Calculated properties

beta-Si₃N₄, interstitial Fe atom (Feᵢ), charge 0, spin 1, about S6 symmetry, nucleus: N with 3 Si at 1.74 to 1.75 Å, 2.48 Å from the atom with the most spin, mean of 6 alike / DD-PBE0 on HSE06 geometries / isotropic ¹⁴N hyperfine coupling a: 2.00 MHz / axial ¹⁴N hyperfine coupling b (A∥ = a + 2b): 0.71 MHz / quadrupole coupling eQVzz/h of ¹⁴N: -1.74 MHz / net spin on the atom (in its Voronoi cell): 0.002 electrons
wurtzite AlN, N-on-Al antisite defect (N_Al), charge +3, spin 1/2, about Cs symmetry, nucleus: N with 3 Al at 1.88 to 1.91 Å, with the most spin / HSE / isotropic ¹⁴N hyperfine coupling a: 24.0 MHz / axial ¹⁴N hyperfine coupling b (A∥ = a + 2b): 37.8 MHz / quadrupole coupling eQVzz/h of ¹⁴N: 5.82 MHz / field-gradient asymmetry η: 0.05 / net spin on the atom (in its Voronoi cell): 0.841 electrons / net s spin on the atom (in its PAW sphere): 0.019 electrons
wurtzite GaN (P63mc), vacancy of N, charge +2, spin 1/2, about C3v symmetry, nucleus: N with 4 Ga at 1.90 to 1.97 Å, 1.9 Å from the atom with the most spin, mean of 3 alike / r2SCAN on HSE06 geometries (remark: this charge is never the stable one; in a test radical the isotropic part was over 25% off the all-electron value) / isotropic ¹⁴N hyperfine coupling a: 5.33 MHz / axial ¹⁴N hyperfine coupling b (A∥ = a + 2b): 1.56 MHz
sinoite (Si₂N₂O), N–H complex (N_O–Hᵢ), charge +1, spin 1/2, about Cs symmetry, nucleus: N with 3 Si at 1.70 to 1.74 Å, 2.74 Å from the atom with the most spin, mean of 2 alike / PBEsol on HSE06 geometries / isotropic ¹⁴N hyperfine coupling a: 0.78 MHz / axial ¹⁴N hyperfine coupling b (A∥ = a + 2b): 2.97 MHz / quadrupole coupling eQVzz/h of ¹⁴N: -1.62 MHz / net spin on the atom (in its Voronoi cell): 0.057 electrons